Cu$_{2}$ZrRuO$_{6}$ (P1, No. 1)
functional: r2SCAN
largest atomic moment: 0.99 μB
magnetisation: 0.00 T

Sn$_{2}$NbTe$_{6}$ (P2, No. 3), spin polarization neglected
functional: r2SCAN+rVV10
energy of formation: -0.30 eV/atom

CaNiO2 (Fd-3m)
functional: r2SCAN+U
volume: 11.2 Å³/atom

Nb$_{2}$Se$_{5}$ (P2$_{1}$/m, No. 11)
functional: r2SCAN+rVV10
net moment: 0.00 μB/atom